Within GAM, Co₂Ir(0 0 1) in C2/m, no. 12 (thickness t = 17.5 Å) (remark: doubtful) is found to have a vacuum work function of 4.90 eV. Within DFT (PBEsol), the (0001) surface of TiCo3 in P63/mmc (6.2 Å film) is found to have a vacuum work function of 4.92 eV. A (010) thin film of F₄MgPd (~13 Å thick ({110} of the parent tetragonal lattice), outermost F replaced by Br) was studied in DFT (r2SCAN), where its vacuum work function equals 6.95 eV. The (100) surface of YMn4Si2 in Cmmm (9.6 Å film) was studied in hybrid DFT (HSE06), where its vacuum work function equals 4.49 eV.